Calculated properties

According to rev-vdW-DF2, Al(CH2CHCH2) adsorbed on Al-terminated NiAl(100) (remark: some starts fell apart, so it may be short-lived) has a shortest aluminum-aluminum bond from adsorbate to surface of 2.62 angstrom, a shortest C–Al bond length between adsorbate and surface of 2.04 angstrom, an adsorbate Al–C bond length of 2.37 angstrom, a longest carbon-hydrogen bond length in the adsorbate of 1.13 angstrom and a carbon–carbon bond length in the adsorbate of 1.55 angstrom. According to rev-vdW-DF2, Al(CH3)2Cl(ads) on Ni2Al3(10-11) with Al termination has a shortest aluminum-aluminum bond from adsorbate to surface of 2.52 angstrom, a shortest C–Al bond length between adsorbate and surface of 2.14 angstrom, a shortest Cl–Al bond length between adsorbate and surface of 2.40 angstrom, a longest aluminum-carbon bond length in the adsorbate of 2.25 angstrom and an adsorbate Al–Cl bond length of 2.37 angstrom. At the rev-vdW-DF2 level, Al(N(CH3)3) adsorbed on Al/Cu-terminated η2-CuAl(001) (axes b < c < a) shows a shortest aluminum-aluminum bond from adsorbate to surface of 2.59 angstrom, a shortest Al–Cu bond length between adsorbate and surface of 2.64 angstrom, an adsorbate Al–N bond length of 2.10 angstrom and an adsorbate C–N bond length of 1.48 angstrom. According to rev-vdW-DF2, Al(CH3)2Cl adsorbed on Al/Ir-terminated IrAl(110) precovered with 3.9 Al per nm² (1.02 nm² cell) (remark: it may split as it lands) has a shortest aluminum-aluminum bond from adsorbate to surface of 2.64 angstrom, a shortest Cl–Al bond length between adsorbate and surface of 2.20 angstrom, a longest aluminum-carbon bond length in the adsorbate of 1.98 angstrom and an adsorbate Al–Cl bond length of 2.60 angstrom. According to rev-vdW-DF2, Al(CH3)2Cl adsorbed on Al-terminated Al3Ti(110) precovered with 10.0 Cl per nm² (surface cell area 1.4 nm²) (remark: the surface itself rearranges; the layer rearranges into a lower form than its reference; an adsorbed state may be short-lived; may include a further rebuilding of the surface) has a shortest aluminum-aluminum bond from adsorbate to surface of 2.71 angstrom, a shortest Al–Ti bond length between adsorbate and surface of 2.97 angstrom, a shortest C–Al bond length between adsorbate and surface of 2.18 angstrom, a shortest Cl–Al bond length between adsorbate and surface of 2.43 angstrom, a longest aluminum-carbon bond length in the adsorbate of 2.27 angstrom and an adsorbate Al–Cl bond length of 2.41 angstrom.